When the reaction In(CH3)2* → InCH3* + CH3(g) (desorption of a radical) at a surface As atom on otherwise uncovered (110) surface of InAs (cell cross-section 1.57 nm² parallel to the surface) is calculated with RPBE//r2SCAN+rVV10 (remark: not checked against measurements; includes a rearrangement of the surface), the E_des is 1.61 eV.